DFT (PBEsol) run on Hf2Sn2Se5S3, 2D sheet finished: alloy formation energy referenced to the corresponding HfSnSe4 and HfSnS4 sheets = -1.905 meV per atom